Simulation summary

Compound & Symmetry & Functional & Shear modulus [GPa] & Young's modulus of elasticity [GPa] \\
\hline
GeSc & Cmcm & DFT (PBEsol) & 63 & 156 \\